DFT results

[rev-vdW-DF2] TaMoSe4 (space group Cm), sheet, 2 layers: workfunction = 5.66 eV
[PBE+D3(BJ)] Pt3Te2 (space group I4/mmm, No. 139), 2D slab, 3 layers: workfunction = 3.76 eV
[DFT (PBEsol)] ScNbGa2 (space group P4/mmm, No. 123), (110)-oriented surface, 8.2 Å film: workfunction = 3.83 eV
[DFT (PBE)] gallium(II) telluride, neutral Vac_Ga in a sheet, 36-atom cell (remark: doubtful): workfunction = 5.20 eV
[DFT (PBE)] C54 titanium disilicide (space group Fddd, No. 70), (001)-oriented surface, 4.2 Å film: workfunction = 3.99 eV; vs measured: TiSi2 (Fddd): work function 3.95 eV
[DFT (PBE)] Pd (space group Fm-3m), (001) surface, 5.9 Å film: workfunction = 5.12 eV; vs measured: Pd (Fm-3m): work function 4.98 eV (average value)
[r2SCAN+rVV10] NiCu4 (space group C2/m, No. 12), (001)-oriented surface, 5.4 Å film: workfunction = 4.53 eV
[DFT (PBEsol)] TiMoTe4, Bi_Ti in a sheet, 25% Bi: workfunction = 4.87 eV
[BLYP] Fe4Co (space group I4/m, No. 87), (110)-oriented surface, 13.5 Å film: workfunction = 3.34 eV
[DFT (PBEsol)] face-centered cubic ruthenium metal, (001)-oriented surface, 9.4 Å film: workfunction = 4.99 eV; vs measured: Ru (P63/mmc): work function 5.52 eV ((001) face)
[DFT-LDA] HfTiGe2Si2 (space group F222), (110) surface, 8.7 Å film: workfunction = 4.26 eV
[DFT (PBEsol)] RhNiAs (space group P4/nmm, No. 129), (100)-oriented surface, 8.9 Å film: workfunction = 4.96 eV
[DFT (PBEsol)] CsCl-type rhodium aluminide, (110)-oriented surface, 17.0 Å film: workfunction = 4.84 eV
[r2SCAN meta-GGA] Pd2GeSi (space group P21), (100) surface, 4.9 Å film: workfunction = 4.53 eV
[WC] Zr2S2SeTe (space group Pm, No. 6), 2D slab, 1 layer (remark: doubtful): workfunction = 4.90 eV
[DFT (PBE)] MoGeSi (space group Pmn21), (100) surface, 6.8 Å film: workfunction = 4.57 eV